When As3Ga4InSb2(11-20) surface in R3m (4.2 Å slab) is calculated with DFT (PBEsol), the theoretical band-gap energy is 1.2 eV.

When Pd4Pt5Ru(1 0 1) surface in P4/mmm (10.8 Å slab) is calculated with N12, the theoretical band-gap energy is 0.0 eV.

When the (10-10) surface of VMoSi in P-62m (11.5 Å film) is calculated with HSE06 hybrid DFT, the theoretical band-gap energy is 0.0 eV.

We ran PBE0 on HfO5W in Pm and found that its theoretical band-gap energy is 3.5 eV.